First-principles data

- carborundum (SiC) (P6_3mc), tungsten on the silicon sublattice at the Si core of a basal 90° Shockley partial, 4H polytype, Burgers vector 1/3⟨1-100⟩, line along ⟨11-20⟩, glide plane (0001), core structure: glide set, with the single-period reconstruction, one defect per 12.3 Å of line: DFT-r2SCAN (remark: this method missed its lab check in Si) binding energy to the dislocation (positive if they attract, Fermi level at mid-gap, charge 0 at the core and +1 in the bulk) 1.20 eV, binding energy to the dislocation (positive if they attract, charge +1) 1.07 eV, binding energy to the dislocation (positive if they attract, charge 0) 1.23 eV